First-principles data

Crystal  Symmetry  System  Theory  Valence band maximum below the vacuum level [eV]
rhombohedral CdInAsS (11-20) surface  R3m  thickness t = 10.6 Å  EV93  5.0